cubic SrF₂ by PBEsol+D3(BJ) => arithmetic mean of the Voigt and Reuss shear moduli 38.50 GPa, Hill-averaged Young's modulus 100.3 GPa, elastic modulus C11 141.5 GPa, elastic modulus C12 55.88 GPa, elastic modulus C44 35.86 GPa [expt.: shear modulus = 34.6 GPa (300 K, Hill average of single-crystal elastic constants), Young's modulus = 89.91 GPa (single crystal), C11 = 124 GPa (single crystal), C12 = 43.05 GPa (fluorite, single crystal, 300 K, ultrasonic), C44 = 31.7 GPa (single crystal)]
LiLaAg2 (P4/mmm) by PET-OMAD-S (machine-learned potential) => arithmetic mean of the Voigt and Reuss shear moduli 15.13 GPa, Hill-averaged Young's modulus 40.62 GPa, elastic modulus C11 78.36 GPa, elastic modulus C12 17.73 GPa, elastic modulus C13 33.74 GPa, elastic modulus C33 60.14 GPa
WVC2 (Pmm2) by PET-OMat-S (machine-learned potential) => arithmetic mean of the Voigt and Reuss shear moduli 199.7 GPa, Hill-averaged Young's modulus 500.2 GPa, Poisson's ratio (Voigt–Reuss–Hill average) 0.253, longitudinal wave velocity of the polycrystalline aggregate 7.457 km s⁻¹, transverse sound velocity v_t of the polycrystalline aggregate 4.290 km s⁻¹, θ_D^el 660.5 K
ordered HgTe₀.₇₅Se₀.₂₅ (P4̄3m, #215) by Stillinger-Weber (force field) => arithmetic mean of the Voigt and Reuss shear moduli 15.23 GPa, Hill-averaged Young's modulus 41.01 GPa, elastic modulus C11 59.57 GPa, elastic modulus C12 36.83 GPa, elastic modulus C44 18.53 GPa, Poisson's ratio (Voigt–Reuss–Hill average) 0.346